First-principles data

Si3C(11-20) in P3m1, 6.7 Å thick film by DFT-PBEsol (remark: doubtful: the gap is so narrow that the bands may be crossed or inverted) -> calculated smallest direct gap 0.459 eV
Sb4Se3Te3 in P-1, neutral Sb vacancy (next to 2 Se and 4 Te), 30-atom cell, chemical potentials of the pure elements by PBE+D4 (remark: doubtful: it includes the strain energy of another functional's geometry) -> defect formation energy 1.87 eV
B9GeAl2Sb12 in Cm, dopants close together by MACE-MPA-0 (machine-learned potential) -> interaction energy of the pair (negative for attraction) -0.197 eV
Mg2CdZnO4 in Cm, Ga substitutional on Cd (site 2 of 2), 1-in-4 replacement by DFT (r2SCAN) -> lattice constant a 20.17 Å, lattice constant b 3.083 Å, lattice constant c 5.347 Å, mean distance from the doped site to its 6 nearest neighbours 2.062 Å, change in volume per atom -1.045 %